DFT results

At the BEEF-vdW level, AgPPd5 (P4/mmm, No. 123) shows a DOS near EF (about ±0.4 eV) of 0.513 states/eV per atom.
At the r2SCAN level, Pd substituting for Pt (4-fold site) in YPt4Ga2Al (R-3m) (1 in 16) shows an a-axis lattice constant of 4.267 Å, a cell length c of 25.66 Å, a doped-site bond distance d_avg, averaged over the 4 nearest neighbours of 2.480 Å and a per-atom volume change ΔV/V0 of -0.102 %.
At the optB88-vdW level, a (001) film of MgAs2 (about 8 Å thick) shows an E_vac − E_VBM of 4.54 eV.
At the PET-OMAD-S (machine-learned potential) level, a (100) slab of Ge2HfSc2 (P4/mbm, No. 127) (10.7-Å-thick slab) shows a specific surface energy of 1.83 J m⁻².
At the HSE12 level, a (100) slab of Pt3Ti2Zn (C2/m, No. 12) (12.3-Å-thick slab) shows a WF of 4.22 eV.
According to HSE06+D3, AsSSi (P-1, No. 2) has a computed direct gap Eg,dir of 2.664 eV and a hole effective mass (harmonic mean over directions) of 1.117 m0.
At the rVV10 level, a sheet of Ta2ReS5Se (Cm) (2 layers) shows a DOS near EF (about ±0.2 eV) of 0.431 states/eV per atom.
At the r2SCAN level, Li2RaGeTe3Se (Cm) shows an E_form of -1.08 eV atom⁻¹.
At the optB86b-vdW level, tellurium-site iodine in Cd2HgMgTe4 (I-4, No. 82) (1-in-16 replacement) shows a computed largest eigenvalue gap in the neighborhood of the Fermi level of 0.614 eV and a computed energy of the lowest unoccupied state relative to the highest occupied state of 0.000 eV.
According to HSE06, a (100) slab of Cl5Fr2OW (I4mm, No. 107) (10.7-Å-thick slab) has a DOS near EF (about ±0.2 eV) of 0.516 states/eV per atom.
According to PBEsol, InPdSr (P-62m, No. 189) (remark: doubtful) has a DOS near EF (about ±0.2 eV) of 0.534 states/eV per atom.
According to r2SCAN+SOC, selenium-site sulfur in Hf5Se4 (I4/m, No. 87) (1-in-12 replacement) (remark: doubtful: it includes the strain energy of another functional's geometry) has a ΔE_sub of -0.42 eV.
According to LAK, a neutral tin vacancy in a sheet of Se10Sn2Ti2Zr (cell size N_atoms = 30) (remark: doubtful: a missing or small moment may come from starting with too little spin, or none) has a computed largest eigenvalue gap in the neighborhood of the Fermi level of 0.587 eV and a computed energy of the lowest unoccupied state relative to the highest occupied state of 0.000 eV.
At the HSE06 level, arsenic-site bismuth (site 4 of 4) in AlAs4Ga5N2 (Cm, No. 8) (1-in-12 replacement) shows a DOS near EF (about ±0.4 eV) of 0.024 states/eV per atom.
At the r2SCAN+rVV10 level, oxygen-site sulfur (3-fold site) in orthorhombic copper germanate (1-in-18 replacement) (remark: not the ground state) shows a net magnetic moment of the simulation cell (spin only) of 6 Bohr magnetons and a maximum atom-resolved spin moment of 0.719 Bohr magnetons.
At the HSE06 level, tellurium-site arsenic (next to 2 Cd and 2 Hg) in Cd5Hg3Se6Te2 (P1, No. 1) (1-in-4 replacement) shows a ΔE_sub of 1.63 eV.